Simulation summary

According to DFT-r2SCAN, a sheet of MoReS3Se (P2/m) (4 layers) has a calculated electronic band gap of 0.0 eV.
At the r2SCAN-L level, a neutral Te vacancy in Sc6CuTe2 (P-62m) (27-atom cell) shows a density of electronic states g(E) within roughly 0.4 eV on either side of the Fermi level of 1.222 states/eV per atom.